First-principles data

## HfTa2N (space group #129), neutral N-site vacancy, N-rich regime
r2SCAN meta-GGA results
defect formation energy: 3.43 eV

## arsenopyrite-type FeAsTe, neutral Te-site vacancy, Te-rich regime
r2SCAN+rVV10 results
defect formation energy: 3.04 eV

## Sr4Nb5O15 (space group #15), neutral O-site vacancy, O-rich regime
r2SCAN meta-GGA results
defect formation energy: 6.58 eV

## Ta2N (space group P-31m), neutral N vacancy, N-rich
r2SCAN meta-GGA results
defect formation energy: 3.43 eV

## CrHf4N5 (space group #166), neutral N-site vacancy, N-rich regime
r2SCAN meta-GGA results
defect formation energy: 2.71 eV

## LiVSiO4 (space group #63), neutral O-site vacancy, O-rich regime
r2SCAN+U results
defect formation energy: 6.16 eV

## Sr3LaCr2Mo2O12 (space group #6), neutral O-site vacancy, O-rich regime
r2SCAN meta-GGA results
defect formation energy: 5.31 eV

## NiGeTeO6 (space group #163), neutral O-site vacancy, O-rich regime
r2SCAN+U results
defect formation energy: 3.22 eV